With DFT-r2SCAN, we obtain for Y4As3 (R-3m) a root-mean-square Fermi velocity of 3.58 10⁵ m/s, a plasma frequency along a of 2.61 eV, a plasma frequency along b of 2.61 eV and a plasma frequency along c of 1.06 eV. Calculations on Li2AgIn (F-43m) with DFT-r2SCAN yield a root-mean-square Fermi velocity of 11.18 10⁵ m/s. Calculations on CoGe2 (Cmce) with DFT-r2SCAN yield a root-mean-square Fermi velocity of 4.54 10⁵ m/s, a plasma frequency along a of 1.67 eV, a plasma frequency along b of 4.22 eV and a plasma frequency along c of 4.33 eV. Calculations on MoRu2 (C2/m) with DFT-r2SCAN yield a root-mean-square Fermi velocity of 4.74 10⁵ m/s, a plasma frequency along a of 5.11 eV, a plasma frequency along b of 6.33 eV and a plasma frequency along c of 5.19 eV. Calculations on V5Al2C3 (R-3m) with DFT-r2SCAN yield a root-mean-square Fermi velocity of 3.24 10⁵ m/s, a plasma frequency along a of 4.12 eV, a plasma frequency along b of 4.12 eV and a plasma frequency along c of 1.28 eV. With DFT-r2SCAN, we obtain for Pt3Cd2 (R32) a root-mean-square Fermi velocity of 3.95 10⁵ m/s, a plasma frequency along a of 3.54 eV, a plasma frequency along b of 3.54 eV and a plasma frequency along c of 3.72 eV. Calculations on MgV4Ru5 (P4/mmm) with DFT-r2SCAN yield a root-mean-square Fermi velocity of 3.07 10⁵ m/s, a plasma frequency along a of 4.33 eV, a plasma frequency along b of 4.33 eV and a plasma frequency along c of 1.59 eV. Calculations on HfZrN2 (P4/mmm) with DFT-r2SCAN yield a root-mean-square Fermi velocity of 10.89 10⁵ m/s, a plasma frequency along a of 8.99 eV, a plasma frequency along b of 8.99 eV and a plasma frequency along c of 9.12 eV. With DFT-r2SCAN, we obtain for Ti4Rh3 (I4/mmm) a root-mean-square Fermi velocity of 3.13 10⁵ m/s, a plasma frequency along a of 4.69 eV, a plasma frequency along b of 4.69 eV and a plasma frequency along c of 2.42 eV. Calculations on Na2In3Ge (P3m1) with DFT-r2SCAN yield a root-mean-square Fermi velocity of 6.41 10⁵ m/s, a plasma frequency along a of 3.73 eV, a plasma frequency along b of 3.73 eV and a plasma frequency along c of 2.95 eV. With DFT-r2SCAN, we obtain for TcRu2 (Cmcm) a root-mean-square Fermi velocity of 5.85 10⁵ m/s, a plasma frequency along a of 6.73 eV, a plasma frequency along b of 6.96 eV and a plasma frequency along c of 7.79 eV. Calculations on Zr4Rh2N (Fd-3m) with DFT-r2SCAN yield a root-mean-square Fermi velocity of 1.55 10⁵ m/s, a plasma frequency along a of 1.95 eV, a plasma frequency along b of 1.95 eV and a plasma frequency along c of 1.95 eV. Calculations on CaMg2Au4 (I4/mmm) with DFT-r2SCAN yield a root-mean-square Fermi velocity of 8.76 10⁵ m/s, a plasma frequency along a of 5.59 eV, a plasma frequency along b of 5.59 eV and a plasma frequency along c of 5.14 eV. With DFT-r2SCAN, we obtain for Li5ZnTl (R3m) a root-mean-square Fermi velocity of 8.11 10⁵ m/s, a plasma frequency along a of 5.92 eV, a plasma frequency along b of 5.92 eV and a plasma frequency along c of 6.24 eV. Calculations on L12 Cu3Ag with DFT-r2SCAN yield a root-mean-square Fermi velocity of 11.42 10⁵ m/s, a plasma frequency along a of 8.52 eV, a plasma frequency along b of 8.52 eV and a plasma frequency along c of 8.52 eV. Calculations on C15 NaPt2 (Fd-3m) with DFT-r2SCAN yield a root-mean-square Fermi velocity of 7.74 10⁵ m/s, a plasma frequency along a of 5.59 eV, a plasma frequency along b of 5.59 eV and a plasma frequency along c of 5.59 eV.